Simulation summary

1. Ti6ZnSn (Pm-3), V_Zn^×, 32-atom cell: PBEsol electronic DOS in a window of about ±0.4 eV centered on the Fermi energy 1.385 states/eV per atom
2. Mg7Sn (I4/mmm), In_Sn, 1 in 9: optB88-vdW (remark: doubtful: it includes the strain energy of another functional's geometry) substitution energy E_sub 0.2 eV
3. TiNi2Si2 (I4/mmm): HSE12 electronic DOS in a window of about ±0.4 eV centered on the Fermi energy 0.429 states/eV per atom, G_Hill 60.46 GPa, Young's modulus (Voigt–Reuss–Hill average) 163.8 GPa, elastic constant C11 212.3 GPa, elastic constant C12 166.8 GPa, elastic constant C13 160.8 GPa
4. Nb5Si3 (Fmmm): HSE03 electronic DOS in a window of about ±0.4 eV centered on the Fermi energy 0.342 states/eV per atom
5. NiAgCu2(11-20) surface (R-3m), 7.9 Å film: PET-OMat-S (machine-learned potential) specific surface energy 1.3 J/m^2
6. MgIn2As2(10-10) surface (P6_3/mmc), 10.5 Å film: r2SCAN work function 4.9 eV
7. Zr3CoNi2Al3(10-10) surface (P-62m), 11.7 Å film: PET-OMat-S (machine-learned potential) specific surface energy 1.9 J/m^2
8. SrMnF6 (R-3m), Cl substituting for F, 1 in 24: r2SCAN cell parameter a 7.356 Å, unit-cell edge length c 6.850 Å, mean separation between the doped site and its nearest neighbour (NN) 2.168 Å, change in cell volume per atom 5.040 %
9. Ti2Nb2C3(001) surface (C2/m), 10.5 Å film: r2SCAN specific surface energy 2.6 J/m^2
10. ordered Ta0.5Nb0.5W3 (Cmmm), C_i^×, 32-atom cell: vdW-DF3-opt2 electronic DOS in a window of about ±0.4 eV centered on the Fermi energy 0.436 states/eV per atom
11. TaTiCu3Ga (Amm2): r2SCAN volumetric mass density 9.600 g cm⁻³, average nearest-neighbour interatomic distance 2.671 Å, mean interatomic distance between titanium and its 12 nearest neighbouring atoms 2.705 Å, mean interatomic distance between tantalum and its 12 nearest neighbouring atoms 2.716 Å
12. ordered TaW0.5Mo0.5P2 (P-6m2), H_i^×, 32-atom cell: HSE06 electronic DOS in a window of about ±0.4 eV centered on the Fermi energy 0.354 states/eV per atom
13. Ta3W3C2N4 (P3m1), V_Ta^× (site 1 of 3), 48-atom cell: r2SCAN mean radial shift ⟨Δr⟩ of the defect's first neighbours (negative if inward) 0.065 Å, largest displacement magnitude among host-lattice atoms 0.150 Å
14. Rh3Sn(10-10) surface (P6_3/mmc), 14.5 Å film: HSE06 (remark: doubtful: it includes the strain energy of another functional's geometry) specific surface energy 1.5 J/m^2
15. Ga8P2As3Sb3 (Pm), neutral Ga vacancy (site 4 of 8), 32-atom cell, from the pure elements: PBEsol (remark: doubtful) E_form 2.4 eV
16. In8BiAs9 (Cm), middle pair: r²SCAN0 calculated widest gap in the density of states around EF 1.117 eV, calculated E_LUMO − E_HOMO 1.117 eV
17. TiVMo2N4 (P-6m2): HSE06 calculated band-gap energy 0.0 eV
18. Sc2Rh4Pt2B (I4/mmm): SevenNet-0 (machine-learned potential) softest optical mode frequency at q = 0 (negative if unstable) 54.43 1/cm
19. MgLaAg2(11-20) surface (P6_3/mmc), 9.6 Å film: PBEsol specific surface energy 1.0 J/m^2
20. Rb2LiInF6 (Fm-3m): GW (G₀W₀@r²SCAN) calculated widest gap in the density of states around EF 9.627 eV, calculated E_LUMO − E_HOMO 9.627 eV
21. PbZrO3(100) surface (P2_1/c), 13.9 Å film: r2SCAN ionization potential (IP) 5.5 eV
22. Hf2FeIn(110) surface (P4/mmm), 8.6 Å film: r2SCAN electronic DOS in a window of about ±0.2 eV centered on the Fermi energy 0.799 states/eV per atom
23. CdSiP2 (I-42d), Cu substituting for Si, 1 in 10: SCAN+rVV10 (remark: doubtful: it includes the strain energy of another functional's geometry) substitution energy E_sub 2.6 eV
24. ordered Hf0.25Zr0.75Se1.5Te0.5 (P3m1), Bi_Se (site 2 of 6), 1 in 18: r2SCAN electronic DOS in a window of about ±0.4 eV centered on the Fermi energy 0.234 states/eV per atom
25. pyrite-type PtN2: LDA conduction-band effective mass 0.76 mₑ
26. TiV2Ir (Ama2), (110) surface, 5.9 Å film: PBEsol work function 4.1 eV
27. SnGe2Si3N8 (Imm2): r²SCANh calculated widest gap in the density of states around EF 3.484 eV, calculated E_LUMO − E_HOMO 3.484 eV
28. La3Bi2Se, (10-10) slab, about 12 Å thick (on the ordered crystal's own axes): PBEsol electronic DOS in a window of about ±0.2 eV centered on the Fermi energy 0.733 states/eV per atom
29. Ag3CuIn4Te8 (P-4), Bi_Te (next to 1 Ag, 1 Cu and 2 In), 1 in 16: rMS-RPBEl (remark: doubtful: it includes the strain energy of another functional's geometry) substitution energy E_sub 1.2 eV
30. ScPt12Sn3 (P4/mmm): r²SCAN+D3(BJ)-ATM electronic DOS in a window of about ±0.4 eV centered on the Fermi energy 0.414 states/eV per atom
31. La2Sc2Ge2N (I4/mmm): optB88-vdW (remark: doubtful: the average over energy may be far from the value at the Fermi level itself, and can even change the other way) electronic DOS in a window of about ±0.4 eV centered on the Fermi energy 0.670 states/eV per atom
32. ScTi4Ir5(110) surface (P4/mmm), 6.2 Å film: HSE06 work function 4.4 eV